According to r²SCAN+rVV10, adsorbed C2H4 on amorphous SiO2 at an OH coverage of 4.1 groups per nm² (molecular adsorption, coverage 0.69 nm⁻²) (remark: one small patch, and a learned potential made the glass; the surface is metastable, as it has a lower form; at best metastable, as a reacted form is lower in r2SCAN+rVV10) has a closest nonbonded contact between adsorbate C and surface H of 2.29 angstrom, a largest Δd(C-C) on adsorption of 0.004 angstrom and a largest C-H bond length change upon adsorption of 0.001 angstrom.